Simulation summary

ferroelectric orthorhombic ZrO₂, interstitial copper (Cuᵢ), optimal growth conditions for forming the defect by r2SCAN with HSE06 band edges (remark: further charges may be stable) → ΔEf(q = +1) with the Fermi energy at the VBM 0.28 eV
Zn₅SeS₄ in No. 119, manganese substitutional on zinc (Mn_Zn), crystallographic site 4e at (0, 0, 0.2), synthesis conditions most favoring the defect by r2SCAN with HSE06 band edges (remark: further charges may be stable) → ΔEf(q = +2) with the Fermi energy at the VBM 0.75 eV, ΔEf(q = +1) with the Fermi energy at the VBM 0.26 eV, ΔEf(q = 0) with the Fermi energy at the VBM 0.17 eV
Y₂Si₂O₇ in No. 11, vanadium substitutional on yttrium, optimal growth conditions for forming the defect by r2SCAN with HSE06 band edges (remark: further charges may be stable) → ΔEf(q = +2) with the Fermi energy at the VBM -2.67 eV, ΔEf(q = +1) with the Fermi energy at the VBM -1.24 eV, ΔEf(q = 0) with the Fermi energy at the VBM 1.26 eV, ΔEf(q = -1) with the Fermi energy at the VBM 5.57 eV
RbTiO₅P in No. 33, aluminum substitutional on titanium (Al_Ti), 4a site, fractional coordinates 0.25, 0.76, 0.82, growth limit where the defect forms most readily by r2SCAN with HSE06 band edges → ΔEf(q = +1) with the Fermi energy at the VBM 0.57 eV, ΔEf(q = 0) with the Fermi energy at the VBM 1.58 eV
Bi6WO12 in R-3, W on Bi's site, in the growth that favours it most by r2SCAN+rVV10 with HSE06 band edges (remark: further charges may be stable) → ΔEf(q = +3) with the Fermi energy at the VBM -4.02 eV, ΔEf(q = +1) with the Fermi energy at the VBM 0.29 eV
Ag2CdO4 in I41/a, interstitial Ag, in equilibrium with the phases into which the crystal would decompose by r2SCAN with HSE06 band edges → ΔEf(q = +1) with the Fermi energy at the VBM 0.91 eV
anti-CdCl2-type Cs₂O, thulium substitutional on cesium (Tm_Cs), optimal growth conditions for forming the defect by r2SCAN+rVV10 with HSE06 band edges (remark: further charges may be stable) → ΔEf(q = +1) with the Fermi energy at the VBM -0.47 eV
Cd₅OS₄ in No. 119, cobalt substitutional on cadmium (Co_Cd), crystallographic site 4e at (0, 0, 0.22), synthesis conditions most favoring the defect by r2SCAN with HSE06 band edges (remark: further charges may be stable) → ΔEf(q = +2) with the Fermi energy at the VBM -0.44 eV, ΔEf(q = +1) with the Fermi energy at the VBM -0.43 eV, ΔEf(q = 0) with the Fermi energy at the VBM 0.58 eV
CdHoCsTe₃ in No. 63, manganese substitutional on holmium (Mn_Ho), optimal growth conditions for forming the defect by r2SCAN+rVV10 with HSE06 band edges → ΔEf(q = +1) with the Fermi energy at the VBM 0.89 eV, ΔEf(q = 0) with the Fermi energy at the VBM 0.74 eV, ΔEf(q = -1) with the Fermi energy at the VBM 1.32 eV
xenotime TbPO₄, manganese substitutional on terbium (Mn_Tb), optimal growth conditions for forming the defect by r2SCAN with HSE06 band edges → ΔEf(q = +1) with the Fermi energy at the VBM 1.07 eV
Zn₃CdO₄ in No. 31, interstitial cadmium (Cdᵢ), optimal growth conditions for forming the defect by r2SCAN with HSE06 band edges (remark: further charges may be stable) → ΔEf(q = +2) with the Fermi energy at the VBM -1.33 eV, ΔEf(q = +1) with the Fermi energy at the VBM 0.57 eV, ΔEf(q = 0) with the Fermi energy at the VBM 2.53 eV
BaMo3O10 in P21/c, Mn on Mo's site, site 4e at 0.35 0.63 0.41, in the growth that favours it most by r2SCAN with HSE06 band edges (remark: further charges may be stable) → ΔEf(q = +1) with the Fermi energy at the VBM 0.77 eV
Cu2HfTe3 in C2/m, Gd on Cu's site, site 4i at 0.29 0 0.58, in the growth that favours it most by r2SCAN with HSE06 band edges → ΔEf(q = +2) with the Fermi energy at the VBM 1.49 eV
2H-MoS₂, niobium substitutional on molybdenum (Nb_Mo), optimal growth conditions for forming the defect by r2SCAN+rVV10 with HSE06 band edges → ΔEf(q = 0) with the Fermi energy at the VBM 0.15 eV, ΔEf(q = -1) with the Fermi energy at the VBM 0.24 eV
Ti₂CaO₅ in No. 55, niobium substitutional on titanium (Nb_Ti), 4h site at (0.12, 0.64, 0.5), under the most favorable growth conditions for the defect by r2SCAN with HSE06 band edges (remark: further charges may be stable) → ΔEf(q = +2) with the Fermi energy at the VBM -3.60 eV, ΔEf(q = +1) with the Fermi energy at the VBM -3.65 eV
Al₄Ba₃O₉ in No. 2, lanthanum substitutional on barium (La_Ba), 2i site at (0.18, 0.56, 0.15), under the growth conditions most favorable for the defect by r2SCAN with HSE06 band edges (remark: further charges may be stable) → ΔEf(q = +1) with the Fermi energy at the VBM -3.60 eV
rhombohedral NbLiO₃ in No. 161, ruthenium substitutional on niobium (Ru_Nb), optimal growth conditions for forming the defect by r2SCAN with HSE06 band edges → ΔEf(q = +1) with the Fermi energy at the VBM -1.13 eV, ΔEf(q = 0) with the Fermi energy at the VBM 0.62 eV, ΔEf(q = -1) with the Fermi energy at the VBM 3.82 eV, ΔEf(q = -2) with the Fermi energy at the VBM 7.39 eV, ΔEf(q = -3) with the Fermi energy at the VBM 11.41 eV
Bi₂Ba₂O₅ in No. 14, barium-on-bismuth antisite (Ba_Bi), optimal growth conditions for forming the defect by r2SCAN with HSE06 band edges (remark: further charges may be stable) → ΔEf(q = +1) with the Fermi energy at the VBM 0.68 eV, ΔEf(q = -1) with the Fermi energy at the VBM 1.97 eV
triclinic CaGe₂O₅, chlorine substitutional on oxygen (Cl_O), 2i site at (0.38, 0.23, 0.07), under the growth conditions most favorable for the defect by r2SCAN with HSE06 band edges → ΔEf(q = +1) with the Fermi energy at the VBM -0.85 eV
Sn₄Zn₃BaO₁₂ in No. 204, barium-on-zinc antisite (Ba_Zn), optimal growth conditions for forming the defect by r2SCAN with HSE06 band edges → ΔEf(q = 0) with the Fermi energy at the VBM 2.19 eV
chalcopyrite AlGaAs₂, interstitial aluminum (Alᵢ), optimal growth conditions for forming the defect by r2SCAN with HSE06 band edges (remark: further charges may be stable) → ΔEf(q = +1) with the Fermi energy at the VBM 1.60 eV
In2TiO5 in Pnma, interstitial In, in the growth that favours it most by r2SCAN with HSE06 band edges (remark: further charges may be stable) → ΔEf(q = +1) with the Fermi energy at the VBM 1.06 eV
chalcopyrite GaAgTe₂, gallium vacancy (V_Ga), optimal growth conditions for forming the defect by r2SCAN+rVV10 with HSE06 band edges → ΔEf(q = 0) with the Fermi energy at the VBM 1.90 eV, ΔEf(q = -3) with the Fermi energy at the VBM 3.13 eV
VGaO₄ in No. 63, chlorine substitutional on oxygen (Cl_O), at (0, 0.24, 0.03), Wyckoff 8f, defect E_form minimized over allowed chemical potentials by r2SCAN with HSE06 band edges (remark: further charges may be stable) → ΔEf(q = +1) with the Fermi energy at the VBM -0.70 eV